formula & symmetry & method & result \\
\hline
In$_{2}$Al$_{2}$SbAs$_{3}$ & #8 & LDA & lowest optical phonon at the zone centre (negative if imaginary) 44.16 cm⁻¹ \\
Ta$_{3}$WN$_{4}$ & #187 & SCAN & density of states within about 0.4 eV of the Fermi level 0.293 states/eV per atom \\
HfPd$_{2}$O$_{6}$ & #162 & AM05+U & calculated band gap 1.0 eV \\
Cu$_{5}$AuIn$_{2}$ & #139 & PET-OMAD-S (machine-learned potential) & bulk modulus 120 GPa \\